First-principles data

1. W(110)/Ti-terminated CaTiO3(010) (orthorhombic perovskite type) stack: r2SCAN+rVV10 (remark: this method failed a lab check: a work of adhesion's change between two substrates) work of separation 2.85 J/m², work of adhesion (at most twice the metal's surface energy) 2.85 J/m², contact angle 106 degrees
2. ZrNb2AlC2 (R-3m): r2SCAN+rVV10 work of adhesion to Zn(0001) by r2SCAN+rVV10 3.63 J/m²
3. ZrTa3W4 (Im-3m): r²SCAN formation energy 0.0 eV/atom
4. HoHg(100) on top of LiF(100): r2SCAN+rVV10 shortest distance across 2.34 Å, interface dipole 2.41 eV
5. hexagonal GaN(10-10)/SrAu2O4(100) heterojunction: r2SCAN+rVV10 with HSE06 band edges valence offset (film less substrate) 0.326 eV, conduction offset (film less substrate) 0.397 eV
6. Fm-3m Al(111) on F-43m ZnS(111)B, fit 3: r2SCAN+rVV10 with HSE06 band edges (remark: this method failed a lab check: a barrier's change between two metals on one substrate) electron barrier 1.35 eV, hole barrier 2.05 eV; vs lab value: Al on ZnS: Schottky barrier for electrons 0.8 eV (298 K, vacuum-cleaved surface, photoresponse)
7. ScZr2Bi (P4/mmm): r2SCAN+rVV10 formation energy -0.3 eV/atom
8. RhSi/Si(001) contact: r2SCAN with HSE06 band edges electron barrier 0.662 eV, hole barrier 0.457 eV; vs lab value: RhSi on Si: Schottky barrier for electrons 0.7 eV (reacted at 600 C), Schottky barrier for holes 0.33 eV (p-type)
9. AlxGa1−xAs (x = 0.8125)–MgS heterointerface on GaAs(110): HSE06 with spin–orbit coupling (remark: this method failed a lab check: barrier for electrons) electron barrier from the first layer into the second 0.126 eV
10. Pm-3m TbHg(110) on C2/m BaBiO3(111): r2SCAN+rVV10 (remark: this method failed a lab check: work of separation) work of separation 3.81 J/m²
11. BaSnO3(110) on top of Bi2MgO6(110): r2SCAN+rVV10 work of separation 1.81 J/m², shortest distance across 2.02 Å, interface dipole -1.13 eV
12. Ga8As7N (F-43m): r²SCAN bulk modulus 77 GPa